DFT results

| Compound | Symmetry | Case | Theory | Result |
|---|---|---|---|---|
| In$_3$As$_2$Sb | I$\bar{4}$m2 | (100) surface, 8.9 Å thick film | PBE | electron affinity 4.0 eV |
| GdPt$_3$ | - | (111) slab, ~9 Å thick, outermost Gd replaced by Sc | r2SCAN | net moment 0.9 μB/atom |